Computed values

Calculations on the N_O defect in amorphous InGaZnO₄ (O site originally coordinated by Ga (2.02 Å) and three In (2.11, 2.16, 2.29 Å), E_F at the CBM, referenced to ½N₂ and ½O₂) with HSE06 (remark: a learned potential made the glass; not checked against measurements, and a related check on crystals missed; one site in one model) yield a formation energy of the defect in the -1 charge state of 3.96 eV.